[HSE06+SOC] GaSb/Cd0.8125Mg0.1875Se on GaSb(110): VBO (GaSb relative to Cd0.8125Mg0.1875Se) = 1.64 eV, theoretical band gap of GaSb = 0.593 eV, theoretical band gap of Cd0.8125Mg0.1875Se = 1.71 eV
[r2SCAN+rVV10] fcc Au (111)/monoclinic Lu2WO6 (001), fit 4: minimum distance across the interface d_min = 2.19 Å, dipole-induced potential shift at the interface = 0.484 eV
[r2SCAN+rVV10 with HSE06 band edges] palmierite-type Sr3V2O8 (01-12) covered by α-CdP2 (100): VBO (CdP2 relative to Sr3V2O8) = 3.10 eV, CBO (CdP2 relative to Sr3V2O8) = -0.0148 eV
[r2SCAN+rVV10] Au (111) coating on ZnWO4 (010) (wolframite structure): interfacial distance = 2.58 Å
[r2SCAN+rVV10] kagome CoSn (10-10)/cubic NbN (100): W_sep = 2.06 J m-2, minimum distance across the interface d_min = 1.87 Å, contact potential difference (CPD) = 1.22 eV
[r2SCAN+rVV10] α-Al (100)/perovskite LaLuO3 (100) (remark: this method failed a lab check: work of separation): W_sep = 1.46 J m-2
[DFT-r2SCAN] CuGa3P2Te2 in P-4m2: elastic shear modulus = 39 GPa, Young's modulus E = 98 GPa
[r2SCAN+rVV10 with HSE06 band edges] film of cubic Ir (111) on rhombohedral Sr3P2O8 (0001) (remark: this method failed a lab check: a barrier's change between two metals on one substrate): Schottky barrier to the conduction band = 5.59 eV, Schottky barrier to the valence band = 1.95 eV
[a dielectric-dependent hybrid+SOC] junction between BaZrxTi1−xO3 (x = 0.75) and BaTiO3, (001) orientation, at the in-plane lattice constant of PbSnO3 (remark: this method failed a lab check: barrier for electrons): CBO (BaTiO3 relative to BaZr0.75Ti0.25O3) = -0.683 eV
[r2SCAN+rVV10] trigonal Ge2Sb2Te5 (0001)/cubic CdSe (111)A: W_sep = 0.363 J m-2, minimum distance across the interface d_min = 3.18 Å, dipole-induced potential shift at the interface = -0.364 eV
[r2SCAN+rVV10] cubic HfN (100)/tetragonal MgF2 (100) (remark: this method failed a lab check: work of separation): W_sep = 0.866 J m-2
[r2SCAN+rVV10] cubic MgAg (110)/tetragonal BaTiO3 (110) (remark: this method failed a lab check: work of separation): W_sep = 1.48 J m-2
[r2SCAN+rVV10 with HSE06 band edges] trigonal Si3N4 (10-10) covered by cubic RbCl (100): VBO (RbCl relative to Si3N4) = -1.49 eV, CBO (RbCl relative to Si3N4) = -1.34 eV
[r2SCAN+rVV10] SiC (110) (F-43m)/tetragonal GeO2 (110): W_sep = 1.05 J m-2, minimum distance across the interface d_min = 1.75 Å, dipole-induced potential shift at the interface = -0.650 eV
[DFT-r2SCAN] hexagonal Fe3Sc2Si in P63/mmc, (0001) surface plane: surface formation energy = 2.2 J m-2
[r2SCAN+rVV10 with HSE06 band edges] film of tetragonal Ta3B2 (111) on orthorhombic Bi2GeO5 (110) (remark: this method failed a lab check: a barrier's change between two metals on one substrate): Schottky barrier to the conduction band = 0.655 eV, Schottky barrier to the valence band = 2.88 eV
[r2SCAN+rVV10 with HSE06 band edges] Bi2Te2Se/MoTeS van der Waals heterostructure (remark: this method failed a lab check: barrier for holes): VBO (MoTeS relative to Bi2Te2Se) = -0.535 eV
[r2SCAN+rVV10] Fm-3m Pt(110) on C2/c BiVO4(11-1): minimum distance across the interface d_min = 2.03 Å, dipole-induced potential shift at the interface = 0.805 eV
[DFT-r2SCAN] orthorhombic Sc2Si in Pnma: ρ = 3.33 g/cm³, signed distance to the hull of all other phases (positive above) = 68 meV/atom, cohesive energy Ec = 4.89 eV per atom, Fermi-level density of states = 0.39 per eV per atom
[r2SCAN+rVV10] cubic CoSi2 (111)/cubic BAs (110) (remark: this method failed a lab check: work of separation): W_sep = 1.78 J m-2
[r2SCAN+rVV10 with HSE06 band edges] rhombohedral GeSb2Te4 (0001) covered by orthorhombic BaSiO3 (001): VBO (BaSiO3 relative to GeSb2Te4) = -2.10 eV, CBO (BaSiO3 relative to GeSb2Te4) = 4.13 eV
[r2SCAN+rVV10] TiN (001) coating on CaF2 (111) (fluorite structure): interfacial distance = 2.13 Å
[r2SCAN+rVV10] cubic NaCl (100)/cubic AlP (110), fit 2: W_sep = 0.257 J m-2, minimum distance across the interface d_min = 2.37 Å, dipole-induced potential shift at the interface = -1.47 eV
[DFT-r2SCAN] tetragonal Ga2Cd2Sr in I4/mmm: elastic shear modulus = 33 GPa, Young's modulus E = 82 GPa
[r2SCAN+rVV10] I41/amd TaBO4(100) on I-42d CuInS2(101): W_sep = 0.604 J m-2, minimum distance across the interface d_min = 2.20 Å, dipole-induced potential shift at the interface = -0.000796 eV
[r2SCAN+rVV10] cubic ZrIr3 (110)/cubic Co2MnSi (110): W_sep = 5.02 J m-2, minimum distance across the interface d_min = 2.44 Å, contact potential difference (CPD) = -0.0409 eV
[r2SCAN+rVV10 with HSE06 band edges] film of NaCl-type TbTe (100) on tetragonal ZnSnAs2 (100) (remark: this method failed a lab check: a barrier's change between two metals on one substrate; 4f levels left out): Schottky barrier to the conduction band = 0.142 eV, Schottky barrier to the valence band = 0.502 eV
[DFT-r2SCAN] interface between LuPt and a-HfO2 (remark: a learned potential made the glass): metal work function after separation from the dielectric = 3.19 eV, unrelaxed W_sep = 2.94 J m-2
[r2SCAN+rVV10] orthorhombic RhNbSb in Pnma: max. atomic moment = 0.55 μ_B, Js = 0.00 T, magnitude of the spin polarization at the Fermi level = 0.00 %, energy gain of the FM state over the most stable alternative spin configuration = -12 meV per magnetic atom
[r2SCAN+rVV10] body-centered tetragonal In (101)/orthorhombic Si2N2O (010): minimum distance across the interface d_min = 2.18 Å, dipole-induced potential shift at the interface = -1.45 eV
[r2SCAN+rVV10 with HSE06 band edges] orthorhombic SrHfO3 (010) covered by orthorhombic Mg2SiO4 (101): VBO (Mg2SiO4 relative to SrHfO3) = -0.122 eV, CBO (Mg2SiO4 relative to SrHfO3) = 0.917 eV
[r2SCAN+rVV10] WTe2/WSi2N4 van der Waals heterostructure: adhesion energy = 19.2 meV Å⁻², interlayer distance = 3.61 Å, interface dipole (ID) = 0.143 eV